{"compound": "Nb2V2HfN5", "space_group": "R3m, rhombohedral", "method": "r2SCAN meta-GGA", "calculated density [g/cm^3]": 8.829, "average nearest-neighbor distance [Å]": 2.144, "cell parameter a [Å]": 3.061, "unit cell dimension c [Å]": 37.30, "V-site bond length averaged over the 6 nearest neighbours [Å]": 2.102}
{"compound": "rock-salt sodium bromide", "system": "biaxially strained by -1.2% in the (001) plane", "method": "GGA-PBEsol", "calculated density [g/cm^3]": 3.334, "average nearest-neighbor distance [Å]": 2.931, "d_min(Na–first shell) [Å]": 2.931, "longest center-to-vertex distance in the Na coordination polyhedron [Å]": 2.982, "strain perpendicular to the (001) plane [%]": 0.506, "measured": "unstrained NaBr (cubic, Fm-3m): density 3.205 g/cm³ (290.65 K)"}
{"compound": "CuMgO3", "space_group": "R-3, rhombohedral", "method": "GGA-PBE", "calculated density [g/cm^3]": 4.459, "average nearest-neighbor distance [Å]": 1.961, "cell parameter a [Å]": 5.065, "unit cell dimension c [Å]": 13.66, "Cu-site bond length averaged over the 6 nearest neighbours [Å]": 1.946}
{"compound": "Ge2HfSnO6", "space_group": "P4/m, tetragonal", "method": "GGA-PBEsol", "calculated density [g/cm^3]": 7.133, "average nearest-neighbor distance [Å]": 2.119, "cell parameter a [Å]": 5.550, "unit cell dimension c [Å]": 4.070, "Ge-site bond length averaged over the 8 nearest neighbours [Å]": 2.608}
{"compound": "MnFe3B2", "space_group": "Fmm2, orthorhombic", "method": "GGA-PBEsol", "calculated density [g/cm^3]": 7.863, "average nearest-neighbor distance [Å]": 2.110, "cell parameter a [Å]": 4.120, "length of lattice vector b [Å]": 7.100, "unit cell dimension c [Å]": 7.048, "Mn-site bond length averaged over the 15 nearest neighbours [Å]": 2.452}
{"compound": "Ni4PtSi10", "space_group": "R-3m, rhombohedral", "method": "GGA-PBEsol", "calculated density [g/cm^3]": 5.747, "average nearest-neighbor distance [Å]": 2.333, "cell parameter a [Å]": 3.873, "unit cell dimension c [Å]": 47.42, "Pt-site bond length averaged over the 8 nearest neighbours [Å]": 2.464}
{"compound": "Al2Y3InN6", "space_group": "Cm, monoclinic", "method": "GGA-PBEsol", "calculated density [g/cm^3]": 5.040, "average nearest-neighbor distance [Å]": 2.059, "cell parameter a [Å]": 11.83, "length of lattice vector b [Å]": 3.565, "unit cell dimension c [Å]": 8.132, "conventional unit-cell parameter β [°]": 93.32}
{"compound": "Ge2Sb2Se5", "space_group": "P-3m1", "method": "r2SCAN+rVV10", "calculated density [g/cm^3]": 5.811, "average nearest-neighbor distance [Å]": 2.791, "cell parameter a [Å]": 3.997, "unit cell dimension c [Å]": 16.18, "Sb-site bond length averaged over the 6 nearest neighbours [Å]": 2.889}
{"compound": "InAuO", "space_group": "Cmme", "method": "GGA-PBEsol", "calculated density [g/cm^3]": 9.210, "average nearest-neighbor distance [Å]": 2.119, "cell parameter a [Å]": 6.199, "unit cell dimension c [Å]": 4.494}
{"compound": "Ge2BiSbTe5", "space_group": "P1, triclinic", "system": "P1 ordered phase, 56% dissimilar pairs", "method": "GGA-PBEsol", "calculated density [g/cm^3]": 6.679, "average nearest-neighbor distance [Å]": 2.848, "cell parameter a [Å]": 7.384, "length of lattice vector b [Å]": 7.470, "unit cell dimension c [Å]": 11.29}
{"compound": "BaSr2Pb3O9", "space_group": "P4/mmm", "method": "r2SCAN meta-GGA", "calculated density [g/cm^3]": 7.731, "average nearest-neighbor distance [Å]": 2.297, "cell parameter a [Å]": 4.258, "unit cell dimension c [Å]": 12.77, "Pb-site bond length averaged over the 6 nearest neighbours [Å]": 2.129}
{"compound": "alpha-cristobalite-like carbon dioxide", "space_group": "P41212, tetragonal", "method": "GGA-PBEsol", "calculated density [g/cm^3]": 3.219, "average nearest-neighbor distance [Å]": 1.374, "cell parameter a [Å]": 4.029, "unit cell dimension c [Å]": 5.596, "C-site bond length averaged over the 4 nearest neighbours [Å]": 1.396, "measured": "CO2 (cubic, Pa-3): density 1.56 g/cm³ (194 K)"}
{"compound": "TaZrGe2Si2", "space_group": "C2, monoclinic", "method": "GGA-PBEsol", "calculated density [g/cm^3]": 8.258, "average nearest-neighbor distance [Å]": 2.624, "cell parameter a [Å]": 5.007, "length of lattice vector b [Å]": 8.588, "unit cell dimension c [Å]": 5.087, "conventional unit-cell parameter β [°]": 119.5}
{"compound": "Ni9Pt2Co", "space_group": "Cmmm, orthorhombic", "method": "GGA-PBE", "calculated density [g/cm^3]": 11.47, "average nearest-neighbor distance [Å]": 2.500, "cell parameter a [Å]": 5.120, "length of lattice vector b [Å]": 15.35, "unit cell dimension c [Å]": 3.601, "Co-site bond length averaged over the 12 nearest neighbours [Å]": 2.510}
{"compound": "CuAgIn2", "space_group": "P-6m2, hexagonal", "method": "GGA-PBEsol", "calculated density [g/cm^3]": 8.926, "average nearest-neighbor distance [Å]": 2.782, "cell parameter a [Å]": 3.146, "unit cell dimension c [Å]": 8.706, "In-site bond length averaged over the 12 nearest neighbours [Å]": 2.991}
{"compound": "PbCdO2", "space_group": "P4mm, tetragonal", "method": "PBE+D3(BJ)", "calculated density [g/cm^3]": 8.229, "average nearest-neighbor distance [Å]": 2.268, "cell parameter a [Å]": 4.268, "Pb-site bond length averaged over the 4 nearest neighbours [Å]": 2.407}